TiHfZr₂ (space group #123) was studied in HISS+SOC (remark: without LO-TO splitting), where its highest zone-center phonon frequency equals 183 cm-1. In₂GaAlP₄ (space group #6) was studied in r2SCAN (remark: without LO-TO splitting), where its highest zone-center phonon frequency equals 422 cm-1. Cu3Ti-type Cu₃Sn (ε_biax = -3.6% in the (010) plane) was studied in HISS (remark: without LO-TO splitting), where its highest zone-center phonon frequency equals 232 cm-1. MgCd₄Te₅ (space group #119) was studied in HSE06 (remark: without LO-TO splitting), where its highest zone-center phonon frequency equals 268 cm-1.